DFT (PBEsol) run on Sc2InAlN4 (No. 166) finished: volume = 10.8 Å³ per atom